DFT results

La2Al2Ge (#63), temperature: 300; r2SCAN+rVV10 (remark: without scattering by electrons or spins; metallic, and in good metals electrons carry most of the heat; the lattice part leaves out scattering by electrons, so may be too high); maximum directional lattice thermal conductivity at 300 K from the Boltzmann transport equation with r2SCAN 5.92 W m-1 K-1; Tr(κL)/3 of the isotopically pure material at 300 K (BTE, r2SCAN functional) 4.71 W m-1 K-1; lattice contribution to the thermal conductivity along a at 300 K (Boltzmann transport, r2SCAN functional) 4.86 W m-1 K-1; phonon thermal conductivity along b at 300 K from r²SCAN Boltzmann transport calculations 3.20 W m-1 K-1; c-axis lattice thermal conductivity at 300 K from the Boltzmann transport equation with r2SCAN 5.92 W m-1 K-1
KCdAs (#129), temperature: 300; r²SCAN; maximum directional lattice thermal conductivity at 300 K from the Boltzmann transport equation with r2SCAN 2.13 W m-1 K-1; Tr(κL)/3 of the isotopically pure material at 300 K (BTE, r2SCAN functional) 1.76 W m-1 K-1; four-phonon contribution to the total scattering rate of heat-carrying phonons at 300 K (BTE, r2SCAN) 7.7 %; phonon mean free path at 50% cumulative lattice thermal conductivity at 300 K (BTE, r2SCAN) 17.4 nm; lattice contribution to the thermal conductivity along a at 300 K (Boltzmann transport, r2SCAN functional) 2.13 W m-1 K-1; phonon thermal conductivity along b at 300 K from r²SCAN Boltzmann transport calculations 2.13 W m-1 K-1
K2NiF4-type Sr2MnO4, temperature: 300; r²SCAN (remark: without scattering by spins); maximum directional lattice thermal conductivity at 300 K from the Boltzmann transport equation with r2SCAN 12.04 W m-1 K-1; Tr(κL)/3 of the isotopically pure material at 300 K (BTE, r2SCAN functional) 10.68 W m-1 K-1; lattice contribution to the thermal conductivity along a at 300 K (Boltzmann transport, r2SCAN functional) 12.04 W m-1 K-1; phonon thermal conductivity along b at 300 K from r²SCAN Boltzmann transport calculations 12.04 W m-1 K-1; c-axis lattice thermal conductivity at 300 K from the Boltzmann transport equation with r2SCAN 7.84 W m-1 K-1
osbornite (TiN), temperature: 300, grain: 5; r²SCAN (remark: without scattering by electrons; metallic, and in good metals electrons carry most of the heat; the lattice part leaves out scattering by electrons, so may be too high); maximum directional lattice thermal conductivity at 300 K from the Boltzmann transport equation with r2SCAN 90.20 W m-1 K-1; Tr(κL)/3 of the isotopically pure material at 300 K (BTE, r2SCAN functional) 126.27 W m-1 K-1; lattice contribution to the thermal conductivity along a at 300 K (Boltzmann transport, r2SCAN functional) 90.20 W m-1 K-1; phonon thermal conductivity along b at 300 K from r²SCAN Boltzmann transport calculations 90.20 W m-1 K-1; c-axis lattice thermal conductivity at 300 K from the Boltzmann transport equation with r2SCAN 90.20 W m-1 K-1 [experiment: thermal conductivity = 28.9 W/(m K) (NaCl type), thermal conductivity = 30 W/(m K) (ceramic, 298 K)]